First-principles data

Formula & Space group & Case & Method & Remark & Result & measured \\
\hline
Ru3Al2Sn & P-3m1 & on the lattice of Fe3Al2Sn & DFT-r2SCAN & without LO-TO splitting & top optical phonon 340 cm⁻¹ & - \\
rhombohedral Zr$_{2}$CO & R-3m & - & DFT-PBEsol & without LO-TO splitting & top optical phonon 640 cm⁻¹ & - \\
monoclinic Al$_{5}$CuNi$_{2}$ & Pm & - & DFT-PBEsol & - & elastic Debye temperature 460.1 K & - \\
rhombohedral Zn$_{2}$Cd$_{3}$S$_{4}$Se & R3m & under uniaxial strain of -1.5% in the [11-20] direction & DFT-PBEsol & - & volume 22.9 Å³ per atom & - \\
tetragonal NiPtSi$_{2}$ & P4mm & - & rMS-RPBEl & doubtful: it includes the strain energy of another functional's geometry & energy of formation -0.50 eV per atom & - \\
orthorhombic PbNa$_{2}$I$_{4}$ & Cmmm & (001) in-plane biaxial strain of +2.4%, no out-of-plane cell relaxation & PET-OMat-S (machine-learned potential) & - & energy relative to the unstrained cell 2.890 meV/atom; mean in-plane stress, positive in tension 0.441 GPa & - \\
tetragonal ZnHg$_{2}$Be$_{2}$S$_{5}$ & I-4m2 & under uniaxial strain of -3.6% in the [110] direction & DFT-r2SCAN & - & lowest optical phonon at the zone centre (negative if imaginary) 16.35 cm⁻¹; mean electronic relative permittivity 6.569; long-wavelength refractive index (mean over directions) 2.563 & - \\
β-cristobalite SiO$_{2}$ & I-42d & - & PET-OMat-S (machine-learned potential) & - & mean lattice thermal conductivity at 300 K 11.14 W/(m K); lattice thermal conductivity across the c axis at 300 K 11.48 W/(m K); lattice thermal conductivity along the c axis at 300 K 10.46 W/(m K); mean lattice thermal conductivity at 300 K with a single isotope of each element 11.16 W/(m K) & SiO2 (amorphous, fused quartz): thermal conductivity = 1.38 W/(m K) (300 K); SiO2 (quartz, P3121): thermal conductivity = 6.19 W/(m K) (in the basal plane, 323 K); SiO2 (α-quartz, P3121): thermal conductivity = 8.8 W/(m K) (single crystal, along c, 350 K) \\